1. gaseous PbH, name: lead monohydride: ωB97M-V//ωB97X-D3(BJ) (remark: not checked against measurements) vertical ionization potential 7.24 eV, adiabatic ionisation potential (AIP) 7.24 eV, EA (vertical) 0.76 eV, adiabatic electron affinity 0.78 eV, E(neutral) − E(anion) at the anion's equilibrium geometry 0.78 eV
2. monoclinic zirconia, Hg substitutional on Zr, μ_tot(q = +2) = 0 μB, μ_tot(q = +1) = 1 μB: HISS mass-weighted displacement ΔQ between charge states +2 and +1 3.02 amu^½ Å, maximum displacement of any atom between the q = +2 and q = +1 geometries 0.18 Å
3. bare TiN(100) versus amorphous Si3N4 with 4.3 NH2 and 4.3 NH per nm², initial uptake of (1-ethyl-1,4-cyclohexadiene)(ethylbenzene)ruthenium after the inhibitor 3-hexyne (100 Pa; a full layer wherever it stays), precursor at 10 Pa: transition-state theory on r²SCAN+rVV10 (no better than guessing on published processes) (remark: this method missed its lab check on sticking probabilities; first steps on ideal surfaces, not a film's selectivity; one patch of a glass that a learned potential made; the slab has a lower form; this approach missed its lab check on selectivity; uptake on Si3N4 is rough; uptake on TiN(100) may be too low) log₁₀ of the uptake selectivity ratio, TiN(100) over Si3N4, at 250 °C -21.7, log₁₀ of the uptake selectivity ratio, TiN(100) over Si3N4, at 350 °C -18.7
4. amorphous Si3N4 film surface with NH2 and NH site densities of 4.3 and 4.3 nm⁻², respectively, reaction N-H* + HfCp(NMe2)3 → N-Hf(C5H5)(NMe2)2* + HNMe2 (HfCp(NMe2)3 = (cyclopentadienyl)tris(dimethylamido)hafnium) at a full inhibitor layer of acetylacetone (enol) (bound by Hacac + NH2* → C5H7O2* + NH3; 3.4 per nm²), less one molecule per cell,, 1.16 nm² periodic slab, gas held at 10 Pa: transition-state theory on r²SCAN+rVV10 (remark: not checked against measurements; from a constrained structure, not a true saddle; its edge-sharing tetrahedra may be unusually reactive; one patch of a glass that a learned potential made; the slab has a lower form; with estimated vibrations) log10 of the site-normalised net rate (s⁻¹) at 150 °C, parallel reactions not considered -20.0, log10 of the site-normalised net rate (s⁻¹) at 250 °C, parallel reactions not considered -17.0, log10 of the site-normalised net rate (s⁻¹) at 350 °C, parallel reactions not considered -14.9
5. P21/c-phase HfO2 with 3.12% of the cation sites taken by Nb and 1.56% of the anion sites taken by N, zero external stress, random alloy modelled by one Hf31NbO63N SQS: HSE06 one third of the trace of the static dielectric tensor at fixed strain 17.5, lowest principal static dielectric constant at constant strain 14.4, second-largest principal static permittivity at constant strain 18.3, largest principal static relative permittivity ε^S 19.8
6. wurtzite Zn0.67Mg0.33O with Ca on 4.17% of the cation sites, stress-free, one quasi-random Zn30Mg16Ca2O48 cell: r²SCAN+rVV10 (remark: this method missed its lab check) optical dielectric constant normal to the c-axis 3.62, high-frequency dielectric constant parallel to the c axis 3.68
7. otherwise H-covered Si(001)-2×1, reaction SiH3* + H* → SiH2* + H2(g) (elimination from an adsorbed fragment; the group's H leaves with the other site's H) at the two atoms of one dimer (Si-SiH3 and Si-H), 2.36 nm² cell: ωB97M-V//r²SCAN+rVV10 (remark: not checked against measurements; the path's product lies well above the lowest) reverse activation energy from the adsorbed products 0.16 eV
8. monoclinic (P21/c) ZrO2 with uncompensated vacancies on 1.56% of the O sites, clamped to the polar phase's (001) plane at 0% biaxial strain, in its own lowest orientation, Zr32O63 cell: r²SCAN+rVV10 (remark: not checked against measurements) shortest lattice parameter of the pseudocubic cell 5.061 Å, median of the three pseudocubic lattice parameters 5.265 Å, largest of the three pseudocubic cell lengths 5.270 Å
9. Zr6PtSb2 (#189), r2SCAN-optimized geometry: r²SCAN + SOC ρ₀λ product along a (constant mean free path approximation) 56.7 ×10⁻¹⁶ Ω m², c-axis ρ₀λ figure of merit in the constant-mean-free-path approximation 7.69 ×10⁻¹⁶ Ω m², ratio λ/⟨σ⟩ of mean free path to direction-averaged conductivity (constant λ) 18.2 ×10⁻¹⁶ Ω m²
10. NH2NH adsorbed on Rh(111) precovered with 11.9 F per nm², 1.01 nm² cell: rev-vdW-DF2 shortest adsorbate-to-substrate N–Rh bond distance 1.94 Å, longest N-H bond length in the adsorbate 1.08 Å, nitrogen–nitrogen bond length in the adsorbate 1.25 Å
11. pristine W(110) against AlN(0001) whose top-layer Al atoms carry NH2 (75%) or NH3 (25%), initial uptake of tetrakis(dimethylamido)hafnium after the inhibitor trimethoxy(propyl)silane (100 Pa; a full layer wherever it stays), P_prec = 10 Pa: transition-state theory on optB88-vdW//r²SCAN+rVV10 (no better than guessing on published processes) (remark: r2SCAN+rVV10 missed its lab check on sticking probabilities; first steps on ideal surfaces, not a film's selectivity; this approach missed its lab check on selectivity) base-10 logarithm of the uptake rate on W(110) relative to AlN at 150 °C -7.8
12. SiO2 on Si0.75Ge0.25(001) strained to Si, interstitial H (charge +1; 1.0 Å into the amorphous SiO2 from the interface; nearest its centre are H at 0.0 Å, O at 1.0 Å and O at 1.8 Å) in a stack: PBEsol on HSE06 geometries (remark: atoms' shifts narrowly missed their lab check; one small model of the interface; the alloy is an ordered stand-in) defect-induced initial-state O 1s core-level shift for one atom 1.0 Å from the defect center 2.40 eV, defect-induced initial-state O 1s core-level shift for one atom 1.8 Å from the defect center 1.09 eV, defect-induced Si 2p core-level binding energy shift (initial-state approximation, mean of 2 atoms at 2.4 Å from the defect centre) 0.93 eV, defect-induced O 1s core-level binding energy shift (initial-state approximation, mean of 2 atoms at 2.6 Å from the defect centre) 0.68 eV, defect-induced initial-state Si 2p core-level shift for one atom 2.9 Å from the defect center 0.63 eV, defect-induced initial-state O 1s core-level shift for one atom 3.0 Å from the defect center 0.51 eV
13. AlMe3 adsorbed on hydroxylated hexagonal La2O3(0001), with 10.0 OH per nm², molecularly adsorbed at 0.83 per nm²: r²SCAN+rVV10 (remark: not checked against measurements; one of several forms of this termination; the surface is metastable, as it has a lower form; a bond of the surface opens) adsorption energy relative to ½ Al2Me6 -1.77 eV
14. the reaction 3 [MoF5]2(g) → Mo(s) + 5 MoF6(g): optB88-vdW//rev-vdW-DF2 (remark: this method missed its lab check, putting depositions too far uphill) ΔE_rxn (electronic) 0.30 eV, Gibbs free energy of reaction at 200 °C and 1 bar partial pressure of each gas -0.54 eV, Gibbs free energy of reaction at 300 °C and 1 bar partial pressure of each gas -0.69 eV, Gibbs free energy of reaction at 400 °C and 1 bar partial pressure of each gas -0.83 eV
15. gas-phase reaction AsEt3 → AsEt2 + Et: r²SCAN-D4//PBE0-D3(BJ) DH_298 (bond dissociation enthalpy) 234.8 kJ mol⁻¹
16. clean (110) surface of tungsten, reaction SiH3(nBu) → SiH2(nBu)* + H* (SiH3(nBu) = butylsilane), 1.13 nm² supercell: RPBE//r²SCAN+rVV10 (remark: not checked against measurements) reaction energy to the adsorbed products relative to the separated reactants (annealed surface) -2.30 eV
17. surface reaction Ti(N(CH3)2)2Cl2(ads) + AlI2(ads) → Ti(N(CH3)2)2Cl(ads) + AlClI2(ads) on aluminum-terminated Al3Ti(110): harmonic transition-state theory on r²SCAN+rVV10//rev-vdW-DF2 (remark: the same calculation in rev-vdW-DF2 missed its lab check on barriers; further bonds break past the saddle) log10 k_fwd (s⁻¹ per site, unit coverages) at 200 °C 7.2, log10 k_fwd (s⁻¹ per site, unit coverages) at 300 °C 8.2, log10 k_fwd (s⁻¹ per site, unit coverages) at 400 °C 8.9, lg(k_rev/s⁻¹) at 300 °C, site-normalised, unit coverages 7.0
18. gaseous Zr(iPr)(OMe)3, name: isopropyltrimethoxozirconium: r²SCAN-D4//ωB97X-D3(BJ) (remark: not checked against measurements; the ion is at best metastable) adiabatic electron affinity -0.27 eV, E(neutral) − E(anion) at the anion's equilibrium geometry 0.72 eV
19. the gas-phase reaction HfI(NMe2)3 → HfI(NMe2)2 + NMe2: PBE0-D3(BJ) Hf-N bond distance to the departing ligand in the reactant complex 2.004 Å, sum of Wiberg-Mayer bond orders to the leaving ligand 1.05, relaxed force constant of the cleaved bond, before cleavage 334 N/m, sum of Bader atomic charges over the leaving ligand in the reactant -0.56 e, D_e (frozen fragment geometries) 425 kJ mol⁻¹
20. loss of one O atom from adsorbed IrO2 to the Ir(211) surface, leaving IrO* and O*: optB88-vdW//rev-vdW-DF2 (remark: the same calculation in rev-vdW-DF2 missed its lab check) activation energy (E_a) relative to the adsorbed reactant state 0.35 eV
21. an O vacancy holding one H in amorphous In-Ga-Zn oxide (In:Ga:Zn = 1:1:2), Fermi level at the conduction band minimum, against ½O2 and ½H2: DD-PBE0 (remark: a learned potential made the glass; not checked against measurements) site-to-site variation (standard deviation) of ΔH_f for the defect with charge +1 0.37 eV
22. loss of Cl⁻ from HfClBr on gas-phase electron attachment to leave neutral HfBr: ωB97M-V//ωB97X-D3(BJ) (remark: not checked against measurements; spin-contaminated) thermodynamic energy threshold E_thr at 0 K 1.71 eV
23. Al(CH3CH(CH2)CH3)2Cp adsorbed on the Al/Ir-terminated IrAl(110) surface: detailed balance with unit sticking on optB88-vdW//rev-vdW-DF2 (remark: the same calculation in rev-vdW-DF2 missed its lab check on binding energies) log10 of the rate constant for desorption in s⁻¹ at 200 °C -10.2, log10 of the rate constant for desorption in s⁻¹ at 300 °C -4.7, log10 of the rate constant for desorption in s⁻¹ at 400 °C -0.8
24. fluorine-on-oxygen substitutional defect in InGaZnO4 (amorphous, 3 K/ps cooling), charge -1, as a fluoride ion, with two electrons trapped near it, with F bonded to Zn at 2.08 Å, Zn at 2.12 Å, In at 2.21 Å: r2SCAN (remark: a learned potential made the glass; a lower form of another sort isn't counted) harmonic frequency of the defect's highest localized mode with the host clamped 317 1/cm, AIM charge q(F) of that atom -0.80 e
25. polar orthorhombic (space group No. 29) ZrO2 co-substituted with Gd (3.12% of cation sites) and Ga (3.12% of cation sites) plus compensating O-site vacancies (1.56% of O sites), zero stress, single Zr30GdGaO63 SQS, single domain, axis 1 ∥ long axis, axis 3 ∥ P (fluorite reference): PBEsol (remark: not checked against measurements) stiffness coefficient C11 330 GPa, stiffness coefficient C22 372 GPa, stiffness coefficient C33 367 GPa, stiffness coefficient C23 129 GPa, stiffness coefficient C13 109 GPa, stiffness coefficient C12 142 GPa
26. monoclinic HfO2 (-111) surface after fluorination (18.3 × 10¹⁴ F atoms/cm²), O atom (bonded to H and C, and to Hf of the surface; donating an H bond to F) of intact adsorbed EtOH, areal coverage of 0.76 per square nanometer: r²SCAN ΔSCF on r²SCAN+rVV10 geometries (remark: not checked against measurements; the surface is metastable, as it has a lower form; a bond of the surface opens) core-level O 1s binding-energy shift (relative to O bonded to H and C in gaseous EtOH) 1.01 eV, initial-state part of the O 1s shift (relative to O bonded to H and C in gaseous EtOH) 2.92 eV, final-state (screening) part of the O 1s shift (relative to O bonded to H and C in gaseous EtOH) -1.91 eV
27. transition state (TS) of WCl5(g) + SiH(OSiH3)3(g) → WHCl4(g) + SiCl(OSiH3)3(g), doublet path; second reactant: a molecular model of a hydride; surface modeled: silica: ωB97X-D3(BJ) bond-breaking W···Cl distance 2.50 Å, bond order (Mayer) of the W–Cl bond undergoing cleavage 0.51, bond-breaking Si···H distance 1.77 Å, bond order (Mayer) of the Si–H bond undergoing cleavage 0.27, distance between the W and H atoms of the bond being made 1.74 Å, W–H Mayer bond order (forming bond) 0.62
28. a-InGaZnO (In:Ga:Zn = 4:1:1), In atom (bonded to 6 O; 3.64 Å from the defect) at interstitial H (charge -1; as a hydroxyl; nearest metals Ga at 2.4 Å, In at 2.6 Å, In at 2.7 Å, In at 2.8 Å and In at 3.2 Å): HSE06 on r²SCAN geometries (remark: such values missed their lab check, which had only other elements; a learned potential made the glass; metals trap two of the electrons, and in HSE06 such forms are almost never as stable as charge +1; includes a lasting rearrangement of the glass) ¹¹⁵In quadrupole coupling C_Q (eQV_zz/h) 252 MHz
29. two hcp ruthenium(0001) electrodes joined by 28.1 oxygen atoms per square nanometre, bottom layer named first, in-plane close-packed directions parallel: PBEsol (remark: the same calculation in r2SCAN missed its lab check; an idealized interface; a small or negative work is unsure; a lower structure may exist) work of separation W_sep at the weakest plane 0.00 J/m²
30. the gas-phase reaction Al(iPr-amd)(CH3)2 → Al(CH3CH(CH3)NC(CH2)NCH(CH3)CH3)(CH3) + CH4, iPr-amd: N,N'-diisopropylacetamidinate: optB88-vdW//PBE0-D3(BJ) (remark: the same calculation in ωB97M-V missed its lab check on main-group barriers) activation enthalpy ΔH‡ at 298 K, one step 236.6 kJ mol⁻¹
31. wurtzite gallium nitride, N-on-Ga antisite, charge +1, C3v symmetry, local vibrational mode: the highest of 5, 2-fold degenerate: RPBE at r²SCAN's lattice (remark: may lie within the host's longitudinal optical band) harmonic vibrational frequency 769 1/cm
32. wurtzite zinc oxide, complex of a Mg substitutional on Zn and a Zn vacancy, charge +1, spin 3/2, about Cs symmetry, nucleus: O with 3 Zn at 2.00 to 2.01 Å, with the most spin, mean of 2 alike: DD-PBE0 on HSE06 geometries a_iso(¹⁷O) -16.9 MHz, electron–nuclear dipolar coupling constant T for ¹⁷O (A∥ = A_iso + 2T) -40.6 MHz, C_Q(¹⁷O) -12.8 MHz, ∫(ρ↑ − ρ↓) dV over the atom's Voronoi cell 0.827 electrons